surface reaction NH3* + O* ⟶ NH2* + OH* on the Rh(100) slab
functional: r²SCAN+rVV10//rev-vdW-DF2
remark: not checked against measurements
energy change of the surface reaction, each species adsorbed on its own: -0.25 eV

the reaction Si3H8* → SiH3SiHSiH3* + H* on Ni/Si-terminated NiSi(111) precovered with 1.9 acac per nm², 1.54 nm² cell, acac: acetylacetonate
functional: rev-vdW-DF2
remark: not checked against measurements; an adsorbed state may be short-lived
energy change of the surface reaction, each species adsorbed on its own: -1.17 eV